DFT results

Task: estimate the PET-OMat-S (machine-learned potential) result for a nanosheet of Sn4S5TeSe2.
Answer: mixing enthalpy ΔH_mix with respect to Sn4S5Se3 and Sn4S5Te3 in the same 2D structure -0.108 meV atom⁻¹